Simulation summary

rev-vdW-DF2 run on CuAl3 in P4/nmm finished: volume = 15.0 Å³/atom